We ran r²SCAN on a Zn atom (bonded to 4 O; 3.24 Å from the defect) at interstitial H (charge -1; as H on metal; nearest metals Ga at 1.6 Å, In at 2.5 Å, In at 2.8 Å, In at 3.1 Å and Ga at 3.2 Å) in amorphous InGaZnO4 (remark: not checked against measurements; a learned potential made the glass; usually not the lowest form at this charge; without the cell's charged background, about 0.2 eV higher per unit of positive charge; with the core hole its sign may differ) and found that its Zn 1s binding energy shift in the initial-state approximation, relative to the Zn mean in the pristine film is -0.04 eV and its initial-state chemical shift of the Zn 1s XPS binding energy from the same atom's defect-free value is -0.09 eV.